Computed values

Crystal	Symmetry	Case	Theory	Frequency at which the normalised accumulated lattice thermal conductivity reaches 50% [cm^-1]	Frequency at which the normalised accumulated lattice thermal conductivity reaches 90% [cm^-1]
CaSc2S4	Pnma	for T = 300 K	r²SCAN	74	207
In2MoSbO8	Cmmm	for T = 300 K	r2SCAN+U	89	220
CaSb2Te4	R-3m	for T = 300 K	r2SCAN+rVV10	39	91
SrSb	P-62m	for T = 300 K	r2SCAN+rVV10	42	103
Mg2SeS	R-3m	for T = 600 K	r²SCAN	85	222
Ba3SiS5	Pnma	for T = 300 K	r2SCAN+rVV10	33	86
RbNaTiO3	C2/c	for T = 600 K	r²SCAN	95	512
21R-SiC	-	for T = 300 K	r²SCAN	173	361